DFT results

| Compound | System | Method | Remark | Result |
|---|---|---|---|---|
| Cu(111) (clean surface) | reaction [C6H6N]* + SiH2(NEt2)2 → NEt2* + [C6H6N]SiH2(NEt2) (SiH2(NEt2)2 = bis(diethylamino)silane) at a full inhibitor layer of aniline (bound by aniline → C6H6N* + ½ H2; 5.4 per nm²), 1.48 nm² cell, gas at 10 Pa | transition-state theory on rev-vdW-DF2//r²SCAN+rVV10 | not checked against measurements; a higher saddle may lie on the way; a surface atom is drawn up, over an unknown barrier; an unconfirmed saddle; the top may be a constrained point on the way into the layer; with estimated vibrations | log10[k(250 °C)/s⁻¹] for the adsorbed precursor state reacting -11.9 |
| amorphous HfO2 with 6.7 OH per nm², carrying the product of Mo(cht)(CO)3 → Mo(cht)(CO)2* + CO | reaction Mo(cht)(CO)2* + H2 → Mo(cht)(CO)(H2)* + CO (with further changes of bonds), 1.19 nm² cell, gas at 10 Pa | transition-state theory on ωB97M-V//r²SCAN+rVV10 | not checked against measurements; a higher saddle may lie on the way; a lower path may exist; one patch of a glass that a learned potential made; the precursor's own reaction is doubtful; the reference surface relaxed to a lower form; the surface rearranged as it relaxed; with estimated vibrations | log10[k(250 °C)/s⁻¹] for the adsorbed precursor state reacting -10.9 |
| a-Al2O3 (7.2 OH/nm²) | reaction O-H* + MoO2Cl2 → O-MoO2Cl* + HCl at a full inhibitor layer of pinacolborane (bound by HBpin + H* → BC6H12O2* + H2; 2.7 per nm²), 1.11 nm² cell, gas at 10 Pa | transition-state theory on ωB97M-V//r²SCAN+rVV10 | not checked against measurements; from a constrained structure, not a true saddle; one patch of a glass that a learned potential made; the slab has a lower form; with estimated vibrations | log10[k(400 °C)/s⁻¹] for the adsorbed precursor state reacting 4.2 |
| bare W(110) | reaction [C4H9S]* + AlEt3 → Et* + [C4H9S]AlEt2 (AlEt3 = triethylaluminium) at a full inhibitor layer of butanethiol (bound by BuSH → C4H9S* + ½ H2; 6.1 per nm²), 1.48 nm² cell, gas at 10 Pa | transition-state theory on optB88-vdW//r²SCAN+rVV10 | not checked against measurements; an inhibitor lifts off the surface, over an unknown barrier; from a constrained structure, not a true saddle; with estimated vibrations | log10[k(250 °C)/s⁻¹] for the adsorbed precursor state reacting -32.2 |
| (101) face of α-cristobalite (SiO2) bearing 4.9 chlorine atoms per square nanometer | reaction RuO4 → RuO4 (which only trades O with the surface, and is left with no bond to it), 1.63 nm² cell, gas at 10 Pa | transition-state theory on HSE06-D3(BJ)//r²SCAN+rVV10 | r2SCAN+rVV10 missed its lab check on sticking probabilities; its electronic state is in doubt; with estimated vibrations | log10[k(250 °C)/s⁻¹] for the adsorbed precursor state reacting -16.6 |
| amorphous Si3N4 with surface densities of 4.3 NH2 and 4.3 NH per nm² | reaction N-H* + MoCp2H2 → N-MoH(C5H5)2* + H2 (MoCp2H2 = bis(cyclopentadienyl)dihydridomolybdenum) at a full inhibitor layer of acetic acid (bound by AcOH + NH2* → C2H3O2* + NH3; 4.3 per nm²), less one molecule per cell,, 1.16 nm² cell, gas at 10 Pa | transition-state theory on ωB97M-V//r²SCAN+rVV10 | not checked against measurements; a structure isn't fully relaxed; from a constrained structure, not a true saddle; its edge-sharing tetrahedra may be unusually reactive; one patch of a glass that a learned potential made; the slab has a lower form; with estimated vibrations | log10[k(250 °C)/s⁻¹] for the adsorbed precursor state reacting -22.6 |
| clean TiN (100) facet | reaction MoO2Cl2 → MoO2Cl2* (between the inhibitors) at a full inhibitor layer of 2,2,6,6-tetramethyl-3,5-heptanedione (enol) (bound by Hthd → C11H19O2* + ½ H2; 1.7 per nm²), 1.78 nm² cell, gas at 10 Pa | transition-state theory on optB88-vdW//r²SCAN+rVV10 | not checked against measurements; from a constrained structure, not a true saddle; its electronic state is in doubt; the adsorbed precursor is ionized, so this holds only at about one per cell; the top may be a constrained point on the way into the layer; with estimated vibrations | log10[k(400 °C)/s⁻¹] for the adsorbed precursor state reacting 10.2 |
| dimerized Si(100)-(2×1) slab bearing one NH2 per dimer along one side of the row and one H per dimer along the other | reaction Ru(tmm)(CO)3 → Ru(tmm)(CO)2* + CO (Ru(tmm)(CO)3 = tricarbonyl(trimethylenemethane)ruthenium) at a full inhibitor layer of butanethiol (bound by BuSH + NH2* → C4H9S* + NH3; 3.4 per nm²), 1.18 nm² cell, gas at 10 Pa | transition-state theory on optB88-vdW//r²SCAN+rVV10 | not checked against measurements; a higher saddle may lie on the way; with estimated vibrations | log10[k(250 °C)/s⁻¹] for the adsorbed precursor state reacting -7.6 |
| Ru(0001) (clean surface) | reaction [C3H4F3S]* + Ru(EtCp)2 → EtCp* + [C3H4F3S]Ru(EtCp) (Ru(EtCp)2 = bis(ethylcyclopentadienyl)ruthenium) at a full inhibitor layer of CF3C2H4SH (bound by CF3C2H4SH → C3H4SF3* + ½ H2; 5.7 per nm²), less one molecule per cell,, 1.57 nm² cell, gas at 10 Pa | transition-state theory on rev-vdW-DF2//r²SCAN+rVV10 | not checked against measurements; an inhibitor lifts off the surface, over an unknown barrier; from a constrained structure, not a true saddle; includes a rearrangement of the surface; the reference layer relaxed to a lower form; the top may be a constrained point on the way into the layer; with estimated vibrations | log10[k(250 °C)/s⁻¹] for the adsorbed precursor state reacting -26.2 |
| amorphous MoO3 with 4.1 OH per nm² (a model of molybdenum's native oxide) | reaction O-H* + Ru(EtCp)2 → O-Ru(EtCp)* + EtCpH (Ru(EtCp)2 = bis(ethylcyclopentadienyl)ruthenium) at a full inhibitor layer of 3-hexyne (bound by hexyne + H* → C6H11*; 2.7 per nm²), less one molecule per cell,, 1.46 nm² cell, gas at 10 Pa | transition-state theory on optB88-vdW//r²SCAN+rVV10 | not checked against measurements; an unconfirmed saddle; one patch of a glass that a learned potential made; with estimated vibrations | log10[k(250 °C)/s⁻¹] for the adsorbed precursor state reacting -5.0 |
| 2×1-reconstructed Ge(100) with both atoms of each dimer terminated by one H apiece | reaction Ge-H* + Hf(NMe2)4 → Ge-NMe2* + HfH(NMe2)3 (Hf(NMe2)4 = tetrakis(dimethylamido)hafnium), 1.28 nm² cell, gas at 10 Pa | transition-state theory on rev-vdW-DF2//r²SCAN+rVV10 | this method missed its lab check on sticking probabilities; a lower path may exist; with estimated vibrations | log10[k(250 °C)/s⁻¹] for the adsorbed precursor state reacting 2.8 |
| hydroxylated m-ZrO2(-111) with 4.5 bridging OH/nm² | reaction Ru(acac)2(CO)2 → RuC12H14O6* (in which its C bonds to the surface's O; Ru(acac)2(CO)2 = bis(acetylacetonato)dicarbonylruthenium), 1.33 nm² cell, gas at 10 Pa | transition-state theory on optB88-vdW//r²SCAN+rVV10 | r2SCAN+rVV10 missed its lab check on sticking probabilities; crowded by its periodic images; includes a rearrangement of the surface; the adsorbed molecule has a nearly broken bond; the saddle may be that of another motion; with estimated vibrations | log10[k(250 °C)/s⁻¹] for the adsorbed precursor state reacting -13.4 |